Calculated properties

a-GeS2, reaction S-S + HF → S-F + H-S of one molecule with one S-S bond, at one 2.06 Å bond picked for a low transition state, with the attacked S bonded to 2 S, and the leaving S to 1 S and 1 Ge at an angle of 96° to the bond, at the transition state
functional: r²SCAN+rVV10
remark: a learned potential made the glass; other bonds change too
atoms-in-molecules (AIM) charge on the S undergoing attack: 0.29 e
net atomic charge of the leaving S from Bader analysis: -0.17 e
net Bader charge on the reacting molecule's F: -0.68 e
Bader charge on the transferred H atom: 0.05 e